product complex for the gas-phase ligand-exchange reaction SnCl2 + BBr3 → SnBrCl + BBr2Cl, in the singlet electronic state
functional: PBE0-D3(BJ)//ωB97X-D3(BJ)
remark: not checked against measurements
H − H(separated reactants) at 298 K: -55.7 kJ mol⁻¹

H transfer to the surface, SiH2OC(CH3)(CHC(CH3)(O))* → SiHOC(CH3)(CHC(CH3)(O))* + H*, on Rh(100)
functional: RPBE//rev-vdW-DF2
barrier height from the adsorbed reactant to the transition state: 0.30 eV

Si-O bond-breaking step in wet etching of low-k OSG (modeled by the Si(OSiH3)(CH3)2-OSiH3 cluster) by H3PO4 plus H3O⁺ in water, associative reaction path, 1 M etchant as a preformed complex, 3 added explicit waters
functional: LC-ωPBE-D3(BJ)/SMD//B3LYP-D4
remark: this method missed its lab check; the change with temperature is unreliable
decadic logarithm of the Eyring–Polanyi rate per bond in s⁻¹ at 80 °C with the pre-formed etchant complex at 1 mol dm⁻³: -0.5
decadic logarithm of the Eyring–Polanyi rate per bond in s⁻¹ at 160 °C with the pre-formed etchant complex at 1 mol dm⁻³: 0.1

hydroxylated monoclinic HfO2(-111) surface (2.3 terminal OH/nm², 2.3 bridging OH/nm²), surface Hf atom (bonded to 6 O, and to N of the adsorbate; 1.5 Å below the adsorbate-free surface's top heavy atom) beside the adsorbed product of the step O-H* + SiH2(NEt2)2 → O-SiH2(NEt2)* + HNEt2, coverage = 0.76/nm2
functional: r2SCAN ΔSCF on r2SCAN+rVV10 geometries
remark: its lab check passed, but had no case like this; the product may have lower forms; less sure for a transition metal in a compound
Hf 4f7/2 chemical shift referenced to the substrate's own Hf 4f7/2 line: 0.20 eV
Hf 4f7/2 CLS in the initial-state approximation, relative to the substrate peak: 0.18 eV
Hf 4f7/2 core-level shift from the substrate line (final-state part only): 0.02 eV

amorphous SiO2 with 1.4 free OH per nm², etch step (*O)2SiF2 + HF(g) → (*O)SiF3 + *OH (HF breaking the Si-O back bond; once the site has reacted with 1 HF), at the Si that starts bonded to F at 1.58, F at 1.58, O at 1.59 and O at 1.61 Å, whose 1.59 Å bond breaks, 1.45 nm² cell
functional: HSE06-D3(BJ)//r2SCAN+rVV10
remark: one patch of a glass that a learned potential made; one site of one small amorphous model; other bonds change too; the product has a lower form; the surface is metastable, as it has a lower form
calculated bandgap of the thin slab with surface states in the adsorbed-product configuration: 6.78 eV

Si(111) with OH chemisorbed on all top-layer Si atoms, one per atom, Zr atom (in Cl3Zr; bonded to 3 Cl, and to 3 O of the surface) of reacted ZrCl4 (split into Cl3Zr (on O) and Cl (with no bond to the surface)), coverage = 0.87/nm2
functional: r2SCAN ΔSCF on r2SCAN+rVV10 geometries
remark: not checked against measurements; an idealized termination; other products may be lower; less sure, as electrons probably drifted into a level that the hole pulls down; less sure for a transition metal in a compound
Zr 3d5/2 core-level shift with respect to Zr bound to 4 Cl atoms in gaseous ZrCl4: -2.36 eV
screening term in ΔEB(Zr 3d5/2) relative to Zr bound to 4 Cl in ZrCl4(g): -1.55 eV

the aqueous cleavage of the Si-H bond of SiH(SiH3)F-H (a cluster model of silicon) by HF, 3 further explicit waters, etchant at 1 mol/L, associative path
functional: ωB97M-V/SMD//B3LYP-D4
remark: this method missed its lab check
ΔG‡ at 25 °C (maximum rise in G from the reactants or any prior minimum): 58.3 kJ mol⁻¹
log10(k_Eyring/s⁻¹) per bond at 25 °C with 1 mol/L etchant: 2.6
per-bond log_10(k_TST/L mol⁻¹ s⁻¹) at 25 °C in the dilute limit: 2.6

hexagonal La2O3 (space group P-3m1), Y on La's site next to interstitial O, charge -1, spin 1/2, about Cs symmetry, nucleus: O with 1 O at 2.09 Å, 1 Y at 2.17 Å and 2 La at 2.39 Å, part of the defect and with the most spin
functional: r2SCAN on HSE06 geometries
remark: this charge is never the stable one; in a test radical the isotropic part was over 25% off the all-electron value
isotropic ¹⁷O hyperfine constant A_iso: -116 MHz
uniaxial hyperfine constant b of the oxygen-17 nucleus (A∥ = a + 2b): -82.5 MHz

zero-bias junction of FE Hf0.5Zr0.5O2(001) (Pca2_1) with Ti-terminated TiN(111) on both sides, 8 cation planes thick, ordered alloy, rock-salt TiN strained to fit the film, abrupt single-domain model, polarization counted from cubic fluorite, with Ta in place of all the outermost cations and 1/2 O added for each outermost cation at its top interface, polarized toward the top interface
functional: RPBE on r2SCAN+rVV10 geometries
remark: not checked against measurements
electric field across the film thickness (negative when opposing the polarisation): 1.2 MV/cm

TaN (space group P-6m2), Ar trapped at a vacancy of Ta, Ar next to 6 N and 8 Ta, including the vacancy's formation, Ar taken from Ar gas, removed Ta referred to the pure element
functional: PBEsol on rescaled r2SCAN geometries
remark: not checked against measurements
E_sol (no ZPE): 10.07 eV
E_sol incl. r2SCAN ZPE: 10.13 eV

amorphous indium-zinc oxide (1:3 In:Zn), In atom (bonded to 5 O; 3.27 Å from the defect) at an O vacancy (charge 0; the missing O was bonded to 1 In and 3 Zn; nearest metals In at 1.7 Å, Zn at 1.8 Å, Zn at 2.1 Å, Zn at 2.5 Å and In at 3.3 Å)
functional: HSE06 on r2SCAN geometries
remark: such values missed their lab check, which had only other elements; a learned potential made the glass; it may ionize in a larger cell
nuclear quadrupole interaction constant C_Q(¹¹⁵In): 311 MHz

zinc-blende ZnS, substitutional vanadium on the zinc site
functional: r2SCAN with HSE06 band edges
remark: such peaks were too low in GaN; this method missed its lab check on levels
emission peak energy for radiative hole capture in charge state 0: 1.45 eV

uncharged 180° domain wall in an SnS-type monolayer of SnGeS2 (Ge and S above, Sn and S below), started between two rows, two walls per 10 cells
functional: r2SCAN+rVV10
remark: not checked against measurements; the wall may be at a saddle, and functionals differ widely
DW energy EDW (negative if the striped state is preferred): 119.13 meV/Å
domain-wall width estimated from the steepest between-row gradient: 2.4 Å
maximum polar displacement between domain walls normalized to the single-domain value: 1.05

gas-phase oxidative addition IrCp + H2O → IrHCp(OH)
functional: ωB97M-V//ωB97X-D3(BJ)
remark: this method missed its lab check on activation energies; strong spin-orbit coupling is left out
activation enthalpy ΔH‡ at 298 K for the triplet pathway from isolated reactants: -30.6 kJ mol⁻¹

a-In–Ga–Zn–O with cation ratio In:Ga:Zn = 1:1:2, O atom (bonded to 2 In and 1 Ga at 1.86 to 2.11 Å), defect-free, melt-quenched sample 7
functional: r2SCAN with semicore states
remark: such values missed their lab check; a learned potential made the glass
¹⁷O C_Q: 4.52 MHz

α-Al2O3, nearest-neighbor Cl_O–Cl_O pair, charge +1, spin 1/2, about C1 symmetry, nucleus: Cl with 3 Al at 2.13 to 2.28 Å, part of the defect, 2.86 Å from the atom with the most spin
functional: HSE06
remark: this charge is never the stable one; the isotropic part lacks core polarization; in a test radical the isotropic part was over 25% off the all-electron value
³⁵Cl principal hyperfine coupling constant of smallest magnitude: 2.12 MHz
³⁵Cl HFC tensor principal component (intermediate in magnitude): 2.21 MHz
³⁵Cl A-tensor eigenvalue with the largest absolute value: 2.64 MHz

m-ZrO2, nearest-neighbor Sc_Zr–Nb_Zr pair, charge -1, spin 1/2, about C1 symmetry, nucleus: Nb with 7 O at 1.96 to 2.31 Å, part of the defect and with the most spin
functional: r2SCAN on HSE06 geometries
spin density integrated over the atom's Voronoi cell: 0.731 electrons

a-In–Ga–Zn–O with cation ratio In:Ga:Zn = 2:3:1, Ga atom (bonded to 4 O; 3.46 Å from the defect) at interstitial H (charge -1; as H on metal; nearest metals In at 1.9 Å, In at 2.0 Å, Ga at 3.0 Å, Ga at 3.2 Å and In at 3.4 Å)
functional: r²SCAN
remark: not checked against measurements; a learned potential made the glass; the structure isn't a minimum in HSE06; usually not the lowest form at this charge; without the cell's charged background, about 0.2 eV higher per unit of positive charge; with the core hole its sign may differ
initial-state Ga 1s binding energy relative to the average for gallium in the defect-free film: 0.14 eV
Ga 1s BE shift (initial state only, same atom, defective minus pristine): 0.10 eV

hydroxyl-covered wurtzite-type ZnO(0001) bearing 5.6 bridge-bonded OH groups per square nanometer, surface Zn atom (bonded to 4 O; 1.2 Å below the adsorbate-free surface's top heavy atom; one of 4 alike) beside reacted Si2Cl6 (split into Cl5Si2 (on O) and Cl (on Zn)), coverage = 0.92/nm2
functional: r2SCAN on r2SCAN+rVV10 geometries
remark: the slab has an unscreened polarization field; other products may be lower
ground-state partial charge on Zn from Bader analysis: 1.30 e
net Bader charge of the core-ionized zinc atom, core-hole charge included: 1.89 e
spread of the Zn 2p3/2 initial-state shifts across like atoms (highest minus lowest): 0.23 eV

β-Si3N4, S_N, N 2c site on the threefold axis, -1 charge state, free-carrier scattering neglected, defect concentration 1 × 10²⁰ cm⁻³, directionally averaged
functional: PBEsol (partly with r2SCAN force constants) + T-matrix and Boltzmann transport
remark: the same calculation in r2SCAN missed its lab check on dopants that give free carriers; the defect's scattering is probably a little low; this method makes the pure crystal's conductivity far too high
phonon thermal conductivity at room temperature with mean free paths limited to 20 nm by boundary scattering: 16.0 W/(m·K)
phonon thermal conductivity at room temperature with mean free paths limited to 100 nm by boundary scattering: 30.5 W/(m·K)
phonon thermal conductivity at room temperature with mean free paths limited to 1000 nm by boundary scattering: 55.5 W/(m·K)

amorphous gallium-zinc oxide (5:1 Ga:Zn), O atom (bonded to 3 Ga; to 3 Ga and 1 Zn without the defect; 2.09 Å from the defect) at an O vacancy (charge +2; the missing O was bonded to 3 Ga; nearest metals Ga at 1.8 Å, Ga at 2.4 Å, Ga at 2.6 Å, Ga at 2.9 Å and Ga at 3.3 Å)
functional: HSE06 on r2SCAN geometries
remark: such values missed their lab check; a learned potential made the glass; includes a lasting rearrangement of the glass
¹⁷O C_Q: 6.23 MHz

clean (111) surface of Cu2O following HCl adsorption to a coverage of 9.7 molecules/nm², removal of one surface atom as H2O(g), 1.24 nm² surface cell
functional: rev-vdW-DF2//r2SCAN+rVV10
remark: not checked against measurements; a rebuilt layer, which a real surface needn't reach; an upper bound
ΔE_removal at the most favorable site found, with any ligands drawn from the surface: 0.73 eV

the reaction Al(N(CH3)2)Cl2* → AlCl2* + N(CH3)2* on Al/Cu-terminated θ-CuAl2(101)
functional: rev-vdW-DF2
remark: this method missed its lab check
barrier height from the adsorbed reactant to the transition state: 0.63 eV
transition-state energy relative to the gas-phase reactant: -1.49 eV

InGaZnO4 (amorphous, low density, 5.24 g/cm³), O atom (bonded to 1 In, 1 Ga and 1 Zn; 3.12 Å from the defect) at an O vacancy with one H 3.7 Å away (charge -1; as H on metal; the missing O was bonded to 1 In and 2 Zn; the metals nearest to the vacant site are In at 1.7 Å, Zn at 1.8 Å, Zn at 1.9 Å, Zn at 2.5 Å and Zn at 3.2 Å)
functional: r²SCAN
remark: not checked against measurements; a learned potential made the glass; metals trap two of the electrons, and in HSE06 such forms are almost never as stable as charge +1; without the cell's charged background, about 0.2 eV higher per unit of positive charge; with the core hole its sign may differ
initial-state O 1s binding energy relative to the average for oxygen in the defect-free film: -0.18 eV
O 1s BE shift (initial state only, same atom, defective minus pristine): 0.06 eV

SiHI2(a) → SiHI(a) + I(a) on CoSi2(110)-Co/Si
functional: rev-vdW-DF2
silicon-iodine distance in the activated complex (bond being broken): 2.75 Å
absolute value of the transition-state imaginary frequency, frozen slab: 5 1/cm
Bader charge on the adsorbate in the transition state (net): -0.05 e
zero-point energy correction to the forward activation energy: -0.01 eV

(111) face of bare iridium, ordered monolayer of the phosphonic acid C6H6F9O3P (R-PO(OH)2 → RPO3H* + ½ H2, R = 1H,1H,2H,2H-perfluorohexyl)
functional: rev-vdW-DF2
remark: not checked against measurements; a thicker slab probably binds a little more strongly; a small difference, which magnifies errors
reaction energy per additional molecule as coverage goes from 2.24 to 2.62 nm⁻² (negative if favourable): -2.2 eV
reaction energy per additional molecule as coverage goes from 2.62 to 3.14 nm⁻² (negative if favourable): -2.5 eV

an O dangling bond (backed by three Hf) with F in place of the O near the interface of amorphous HfO2 on monolayer WS2, 1.9 Å into the amorphous HfO2 from interface 1
functional: HSE06+D3(BJ)
remark: one site in one model
net spin magnetic moment in charge state 0: 0.00 μB
shortest bond length of the F atom, to Hf, charge state 0: 2.221 Å
IAO charge on the fluorine atom (q = 0): -0.56 e

3C-SiC, Ga_C, charge state +1, 2 unpaired electrons, free-carrier scattering neglected, defect concentration 1 × 10²⁰ cm⁻³
functional: r2SCAN + T-matrix and Boltzmann transport
remark: this method missed its lab check on dopants that give free carriers; leaves out scattering by the defect's spin or reorientation; may not be converged in the phonon mesh; rough, as its electronic state depends on the k-points
lattice thermal conductivity κL at room temperature in the mass-only approximation for defect scattering: 244 W/(m·K)

reaction RuCp(CO)2* → Ru(CO)2* + (Cp)* on Ru(10-11)
functional: optB88-vdW//rev-vdW-DF2
remark: this method puts whole depositions too far uphill
reaction energy with each species adsorbed separately: -0.33 eV

In-site-doped InSb (F-43m) with 4.5×10²⁰ B atoms per cm³ (3.12% of that sublattice), neutral dopants in a periodic supercell, lattice constants fixed at the undoped r2SCAN+rVV10 values, without SOC
functional: TASK on r2SCAN geometries
remark: not checked against measurements
free carriers per dopant in the host bands: 0.00

CdTe (F-43m) with Cl on 3.12% of the Te sites (4.5×10²⁰ cm⁻³), periodic array of neutral dopants, at the undoped r2SCAN+rVV10 lattice, no spin-orbit coupling
functional: TASK on r2SCAN geometries
remark: the same calculation in HSE06 missed its lab check
optical band gap widening of the undoped host with the same number of electrons in the rigid-band model: 0.989 eV
electron effective mass from the plasma frequency (undoped host, rigid bands, same n): 0.396 mₑ
unscreened plasma energy of the undoped host in the rigid-band approximation at the same electron concentration: 1.25 eV

SiH2Cl on Si-terminated C54 TiSi2(111) with 15.4 preadsorbed F atoms per nm², surface cell area 1.36 nm²
functional: rev-vdW-DF2
remark: the surface itself rearranges; the layer rearranges into a lower form than its reference; an adsorbed state may be short-lived; the layer has a lower arrangement that the search missed; may include a further rebuilding of the surface
Bader charge on the adsorbate (net): 0.55 e
ΔWF on adsorption: -0.61 eV
highest harmonic vibrational frequency of the adsorbate: 2218 1/cm